DFT results

Task: estimate the r²SCAN result for In at the Rh(111)/β-Si₃N₄(0001) coincidence interface (ground-state solute site, one solute per 1.56 nm² of interface, lattice-matched at 25:3 surface cells with a 30° twist, Si₃N₄ strained by 2% and 2%) (remark: an idealized interface, with no sites tried inside the Si3N4).
Answer: shortest In-Rh distance from the solute 2.67 Å, shortest In-N distance from the solute 2.95 Å, shortest In-Si distance from the solute 3.03 Å, Bader charge of the In solute 0.85 e, Hirshfeld magnetic moment of the In solute 0.00 μB and Voronoi volume of the In solute 16.1 Å³